DFT results

Zr4AlPb (space group P-6m2), (11-20) surface plane, thickness t = 5.0 Å / PBEsol / mean distance to the nearest neighbour: 2.891 Å / distance between the film's outermost nuclei: 3.535 Å / shortest distance between two atoms: 2.805 Å
PtNiAl2 (space group Pmmm), (110) surface, 8.5 Å film / PBE / mean distance to the nearest neighbour: 2.512 Å / distance between the film's outermost nuclei: 6.498 Å / shortest distance between two atoms: 2.416 Å
Ru2IrNi2Al5 (space group P4mm), (110) surface plane, thickness t = 8.4 Å / PBEsol / mean distance to the nearest neighbour: 2.486 Å / distance between the film's outermost nuclei: 6.505 Å / shortest distance between two atoms: 2.370 Å
Cu2NiSn (space group Cmcm), (001) surface plane, thickness t = 4.3 Å / PBE / mean distance to the nearest neighbour: 2.541 Å / distance between the film's outermost nuclei: 2.735 Å / shortest distance between two atoms: 2.508 Å
dirhodium trisulfide, film with its surfaces parallel to the (0001) planes, thickness ≈ 8 Å, Ir substituted for the outermost Rh / PBE / mean distance to the nearest neighbour: 2.281 Å / height between the outermost atoms: 6.539 Å / distance from a replaced site to the nearest atom of the rest of the film: 2.197 Å
W2MoGe2Si4 (space group C2/m), (010) surface plane, thickness t = 6.9 Å / r2SCAN / mean distance to the nearest neighbour: 2.537 Å / distance between the film's outermost nuclei: 4.870 Å / shortest distance between two atoms: 2.497 Å
W2MoSi6 (space group Fmmm), (001) surface plane, thickness t = 6.8 Å / PBEsol / mean distance to the nearest neighbour: 2.536 Å / distance between the film's outermost nuclei: 4.571 Å / shortest distance between two atoms: 2.506 Å
boron monophosphide (space group P63/mmc), two-dimensional structure, layer count 3 / rev-vdW-DF2 / mean distance to the nearest neighbour: 1.853 Å / height between the outermost atoms: 7.155 Å / mean spacing of the layers: 3.577 Å
TiGeSb (space group P4/nmm), (100) surface plane, thickness t = 9.2 Å / PBEsol / mean distance to the nearest neighbour: 2.696 Å / distance between the film's outermost nuclei: 7.426 Å / shortest distance between two atoms: 2.594 Å
tungsten(VI) sulfide (space group P4/ncc), two-dimensional structure, 1-layer / PBE+D3(BJ) / mean distance to the nearest neighbour: 2.212 Å / height between the outermost atoms: 5.555 Å / lattice constant a: 5.805 Å
Ag2CuAl2, (001) film, about 9 Å thick ({110} on the underlying tetragonal axes), with Ni for the outermost Ag / PBE / mean distance to the nearest neighbour: 2.422 Å / height between the outermost atoms: 6.766 Å / distance from a replaced site to the nearest atom of the rest of the film: 2.295 Å
cobalt disilicide (space group P4/mmm), (110) surface plane, thickness t = 7.6 Å / PBEsol / mean distance to the nearest neighbour: 2.261 Å / distance between the film's outermost nuclei: 5.944 Å / shortest distance between two atoms: 2.202 Å
indium monoiodide (space group Cmcm), (001) surface plane, thickness t = 7.0 Å / r2SCAN / mean distance to the nearest neighbour: 3.158 Å / distance between the film's outermost nuclei: 4.655 Å / shortest distance between two atoms: 3.108 Å
face-centered cubic lanthanum metal, (001) surface plane, thickness t = 10.3 Å / r2SCAN / mean distance to the nearest neighbour: 3.640 Å / distance between the film's outermost nuclei: 7.618 Å / shortest distance between two atoms: 3.640 Å
hcp rhenium (space group P63/mmc), (11-20) surface plane, thickness t = 11.0 Å / PBEsol / mean distance to the nearest neighbour: 2.597 Å / distance between the film's outermost nuclei: 9.336 Å / shortest distance between two atoms: 2.534 Å
K2CdZnBi2 (space group P-6m2), (11-20) surface, 4.8 Å film / PBEsol / mean distance to the nearest neighbour: 2.876 Å / distance between the film's outermost nuclei: 3.230 Å / shortest distance between two atoms: 2.576 Å
TaInPI (space group P3m1), two-dimensional structure, 1-layer / rev-vdW-DF2 / mean distance to the nearest neighbour: 2.619 Å / height between the outermost atoms: 6.113 Å / lattice constant a: 3.498 Å
GaAlSb2 (space group R3m), (11-20) surface plane, thickness t = 8.8 Å / PBE / mean distance to the nearest neighbour: 2.682 Å / distance between the film's outermost nuclei: 7.219 Å / shortest distance between two atoms: 2.668 Å
WMo2 (space group Fmmm), (001) surface plane, thickness t = 6.7 Å / PBEsol / mean distance to the nearest neighbour: 2.655 Å / distance between the film's outermost nuclei: 4.283 Å / shortest distance between two atoms: 2.655 Å
LaLu3O4Cl4 (space group I4mm) / PBE / mean distance to the nearest neighbour: 2.494 Å / mean distance from Lu to its 4 nearest neighbours: 2.198 Å
MoGeSi (space group I4mm), (110) surface plane, thickness t = 11.5 Å / PBEsol / mean distance to the nearest neighbour: 2.564 Å / distance between the film's outermost nuclei: 9.378 Å / shortest distance between two atoms: 2.494 Å
GeSiO4 (space group C2221), (110) surface plane, thickness t = 10.0 Å / PBEsol / mean distance to the nearest neighbour: 1.661 Å / distance between the film's outermost nuclei: 6.566 Å / shortest distance between two atoms: 1.621 Å
Mg4Se3Te (space group Cm), (010) surface, 4.3 Å film / PBEsol / mean distance to the nearest neighbour: 2.534 Å / distance between the film's outermost nuclei: 3.274 Å / shortest distance between two atoms: 2.505 Å
Cd5SSe4 (space group R3m), (11-20) surface plane, thickness t = 8.7 Å / PBE / mean distance to the nearest neighbour: 2.597 Å / distance between the film's outermost nuclei: 7.042 Å / shortest distance between two atoms: 2.499 Å
niobium(IV) selenide (space group P63/mmc), two-dimensional structure, 1-layer / PBE+D3(BJ) / mean distance to the nearest neighbour: 2.602 Å / height between the outermost atoms: 3.370 Å / lattice constant a: 3.433 Å
dhcp cobalt metal (space group P63/mmc), (0001) surface plane, thickness t = 6.1 Å / PBE / mean distance to the nearest neighbour: 2.444 Å / distance between the film's outermost nuclei: 3.954 Å / shortest distance between two atoms: 2.444 Å
GeSi4C (space group Imm2), (010) surface, 3.7 Å film / PBEsol / mean distance to the nearest neighbour: 2.207 Å / distance between the film's outermost nuclei: 2.737 Å / shortest distance between two atoms: 1.934 Å
V2Cl2FBr3, sheet / r2SCAN / mean distance to the nearest neighbour: 2.266 Å / height between the outermost atoms: 3.007 Å / lattice constant a: 6.410 Å / lattice constant b: 10.33 Å / mean distance from Cl to its 2 nearest neighbours: 2.397 Å / mean distance from F to its 2 nearest neighbours: 1.971 Å
2H-tungsten(IV) sulfide, two-dimensional structure, layer count 5 / rev-vdW-DF2 / mean distance to the nearest neighbour: 2.416 Å / height between the outermost atoms: 28.02 Å / mean spacing of the layers: 6.215 Å
copper indium ditelluride (space group P-4m2), two-dimensional structure, 1-layer / PBE+D3(BJ) / mean distance to the nearest neighbour: 2.799 Å / height between the outermost atoms: 3.652 Å / lattice constant a: 4.243 Å
CuInSSe (space group R3m), (11-20) surface plane, thickness t = 4.0 Å / PBE / mean distance to the nearest neighbour: 2.364 Å / distance between the film's outermost nuclei: 2.479 Å / shortest distance between two atoms: 2.218 Å
InGaAlP3 (space group Imm2), (010) surface plane, thickness t = 6.0 Å / PBE / mean distance to the nearest neighbour: 2.410 Å / distance between the film's outermost nuclei: 4.546 Å / shortest distance between two atoms: 2.356 Å